DFT results

r2SCAN+rVV10 on rescaled r2SCAN geometries gives B(i) in Si2 Ti1 in Cmcm, no. 63 (p(B2H6) = p(H2) = 1 bar, assuming no compound formation) (remark: not checked against measurements) a common logarithm of the equilibrium B-to-host atom ratio in solid solution at 100 °C of -25.1, a common logarithm of the equilibrium B-to-host atom ratio in solid solution at 400 °C of -11.9 and a common logarithm of the equilibrium B-to-host atom ratio in solid solution at 800 °C of -5.7. ωB97M-V//r2SCAN+rVV10 gives the etch reaction LaCl3(s) + 3 Hdmae(g) → La(dmae)3(g) + 3 HCl(g) (dmae = 2-dimethylaminoethoxide) of LaCl3 (bulk) in P63/m (remark: only r2SCAN+rVV10 has a lab check's verdict) an overall ΔE per removed atom of 4.13 eV.